DFT results

formula & case & method & remark & result \\
\hline
*CH2CHCH2 + *O → *CH2CCH2 + *OH on Ru(0001) & - & harmonic transition-state theory on optB88-vdW//rev-vdW-DF2 & the same calculation in rev-vdW-DF2 missed its lab check on barriers & log10 of the forward rate constant in s⁻¹ (200 °C, per site at unit coverages) -1.9; log10 of the forward rate constant in s⁻¹ (300 °C, per site at unit coverages) 0.8; log10 of the forward rate constant in s⁻¹ (400 °C, per site at unit coverages) 2.6; log10 of the backward rate constant in s⁻¹ (300 °C, per site at unit coverages) 5.2 \\
the reaction Al(CH3)2Cl2* + Ti(CH3)Cl2* → Ti(CH3)2Cl2* + Al(CH3)Cl2* on Al-terminated Al3Ti(110) & - & harmonic transition-state theory on RPBE//rev-vdW-DF2 & close to its periodic image, so may depend on the cell's size; only an estimate, as no saddle converged & log10 of the forward rate constant in s⁻¹ (200 °C, per site at unit coverages) -0.5; log10 of the forward rate constant in s⁻¹ (300 °C, per site at unit coverages) 1.6; log10 of the forward rate constant in s⁻¹ (400 °C, per site at unit coverages) 3.0; log10 of the backward rate constant in s⁻¹ (300 °C, per site at unit coverages) 0.9 \\
the reaction SiH3OC(CF3)(CHC(CF3)(O))* → SiH2OC(CF3)(CHC(CF3)(O))* + H* on Cu(111) & - & harmonic transition-state theory on RPBE//rev-vdW-DF2 & it probably has a faster way to split; the reactant is unbound in this method, so this means little & log10 of the forward rate constant in s⁻¹ (200 °C) 11.6; log10 of the forward rate constant in s⁻¹ (300 °C) 11.7; log10 of the forward rate constant in s⁻¹ (400 °C) 11.8 \\
the reaction Mo(OH)* + H* → Mo* + H2O* on Mo/Si-terminated tetragonal MoSi2(110) & - & harmonic transition-state theory on optB88-vdW//rev-vdW-DF2 & the same calculation in rev-vdW-DF2 missed its lab check on barriers; the saddle is only one stage's, and another may be higher; DFT didn't follow the whole path & log10 of the forward rate constant in s⁻¹ (200 °C, per site at unit coverages) -3.1; log10 of the forward rate constant in s⁻¹ (300 °C, per site at unit coverages) -0.4; log10 of the forward rate constant in s⁻¹ (400 °C, per site at unit coverages) 1.5; log10 of the backward rate constant in s⁻¹ (300 °C, per site at unit coverages) 10.3 \\
reaction step from MoO2F2* and BH2* to MoO2F* and BH2F* on the Mo(110) facet & - & harmonic transition-state theory on r2SCAN+rVV10//rev-vdW-DF2 & the same calculation in rev-vdW-DF2 missed its lab check on barriers; the saddle is only one stage's, and another may be higher; DFT didn't follow the whole path & log10 of the forward rate constant in s⁻¹ (200 °C, per site at unit coverages) 3.5; log10 of the forward rate constant in s⁻¹ (300 °C, per site at unit coverages) 5.1; log10 of the forward rate constant in s⁻¹ (400 °C, per site at unit coverages) 6.2; log10 of the backward rate constant in s⁻¹ (300 °C, per site at unit coverages) 5.6 \\
the reaction TiCl2* → TiCl* + Cl* on Si-terminated TiSi(210) (axes b < c < a) & - & harmonic transition-state theory on RPBE//rev-vdW-DF2 & - & log10 of the forward rate constant in s⁻¹ (200 °C) 2.2; log10 of the forward rate constant in s⁻¹ (300 °C) 4.1; log10 of the forward rate constant in s⁻¹ (400 °C) 5.4; log10 of the backward rate constant in s⁻¹ (300 °C, per site at unit coverages) 12.3 \\
reaction Mo((CH3)3CN)2(N(CH3)2)2(NH)* + H* → Mo((CH3)3CN)2(N(CH3)2)(NH)* + HN(CH3)2* on Mo/N-terminated β-Mo2N(001) & - & harmonic transition-state theory on RPBE//rev-vdW-DF2 & - & log10 of the forward rate constant in s⁻¹ (200 °C, per site at unit coverages) -3.0; log10 of the forward rate constant in s⁻¹ (300 °C, per site at unit coverages) -0.1; log10 of the forward rate constant in s⁻¹ (400 °C, per site at unit coverages) 2.0 \\
the reaction COH* → CO* + H* on Al/Ni-terminated NiAl(110) & - & harmonic transition-state theory on optB88-vdW//rev-vdW-DF2 & the same calculation in rev-vdW-DF2 missed its lab check on barriers & log10 of the forward rate constant in s⁻¹ (200 °C) 3.8; log10 of the forward rate constant in s⁻¹ (300 °C) 5.4; log10 of the forward rate constant in s⁻¹ (400 °C) 6.4; log10 of the backward rate constant in s⁻¹ (300 °C, per site at unit coverages) -5.5 \\
surface dissociation step CH3Br* + * → CH3* + Br* on Al/Sc-terminated Al3Sc(111) & - & harmonic transition-state theory on RPBE//rev-vdW-DF2 & - & log10 of the forward rate constant in s⁻¹ (200 °C) 9.7; log10 of the forward rate constant in s⁻¹ (300 °C) 10.5; log10 of the forward rate constant in s⁻¹ (400 °C) 11.0; log10 of the backward rate constant in s⁻¹ (300 °C, per site at unit coverages) -1.6; log10 of the reaction probability per collision from the gas (300 °C) -3.6 \\
reaction HiPr-amd* → iPr-amd* + H* on Al-terminated θ-CuAl2(001) & HiPr-amd: N,N'-diisopropylacetamidine, iPr-amd: N,N'-diisopropylacetamidinate & harmonic transition-state theory on RPBE//rev-vdW-DF2 & - & log10 of the forward rate constant in s⁻¹ (200 °C) 2.9; log10 of the forward rate constant in s⁻¹ (300 °C) 4.8; log10 of the forward rate constant in s⁻¹ (400 °C) 6.2; log10 of the backward rate constant in s⁻¹ (300 °C, per site at unit coverages) -3.0; log10 of the reaction probability per collision from the gas (300 °C) -16.5 \\
surface reaction cyclo[CCH(O)CHCH2CHCH](ads) → cyclo[CCH(O)CHCHCHCH](ads) + H(ads) on Ir(211) & - & harmonic transition-state theory on rev-vdW-DF2 & this method missed its lab check on barriers & log10 of the forward rate constant in s⁻¹ (200 °C) 8.3; log10 of the forward rate constant in s⁻¹ (300 °C) 9.3; log10 of the forward rate constant in s⁻¹ (400 °C) 9.9; log10 of the backward rate constant in s⁻¹ (300 °C, per site at unit coverages) 4.2 \\
dissociation of Ta(NH2)F5* into Ta(NH)F5* and H* on N-terminated ε-TaN(10-11) & - & harmonic transition-state theory on rev-vdW-DF2 & this method missed its lab check on barriers; a bond is so stretched that an adsorbate may be little more than its pieces; the barrier may be far too high, as the path may not begin at the reactant's lowest pose; further bonds break past the saddle & log10 of the forward rate constant in s⁻¹ (200 °C) -2.5; log10 of the forward rate constant in s⁻¹ (300 °C) 0.4; log10 of the forward rate constant in s⁻¹ (400 °C) 2.5 \\
the reaction CH3CH2CH3* → CH3CH2CH2* + H* on Si-terminated HfSi(210) (axes b < c < a) & - & harmonic transition-state theory on RPBE//rev-vdW-DF2 & the reactant is unbound in this method, so this means little & log10 of the forward rate constant in s⁻¹ (200 °C) -0.6; log10 of the forward rate constant in s⁻¹ (300 °C) 1.6; log10 of the forward rate constant in s⁻¹ (400 °C) 3.2 \\
SiH2Br2* → SiHBr2* + H* on the Si-terminated C54-TiSi2(111) surface & - & harmonic transition-state theory on RPBE//rev-vdW-DF2 & no saddle, as the path falls straight to the products; the reactant is unbound in this method, so this means little & log10 of the forward rate constant in s⁻¹ (200 °C) 13.0; log10 of the forward rate constant in s⁻¹ (300 °C) 13.1; log10 of the forward rate constant in s⁻¹ (400 °C) 13.0 \\
reaction IrH(PF3)4* → IrH(PF3)3* + PF3* on Si-terminated IrSi(011) (axes b < a < c) & - & harmonic transition-state theory on optB88-vdW//rev-vdW-DF2 & the same calculation in rev-vdW-DF2 missed its lab check on barriers; no saddle, as the path falls straight to the products & log10 of the forward rate constant in s⁻¹ (200 °C) 8.7; log10 of the forward rate constant in s⁻¹ (300 °C) 9.4; log10 of the forward rate constant in s⁻¹ (400 °C) 9.9; log10 of the backward rate constant in s⁻¹ (300 °C, per site at unit coverages) -6.1; log10 of the reaction probability per collision from the gas (300 °C) -0.2 \\
the reaction N2H4* → NH2NH* + H* on Rh(111) precovered with 4.0 NH per nm² & 1.01 nm² cell & harmonic transition-state theory on r2SCAN+rVV10//rev-vdW-DF2 & the same calculation in rev-vdW-DF2 missed its lab check on clean surfaces' barriers; the slab's lower magnetic state isn't used & log10 of the forward rate constant in s⁻¹ (200 °C) 5.5; log10 of the forward rate constant in s⁻¹ (300 °C) 6.7; log10 of the forward rate constant in s⁻¹ (400 °C) 7.5; log10 of the backward rate constant in s⁻¹ (300 °C, per site at unit coverages) 3.8 \\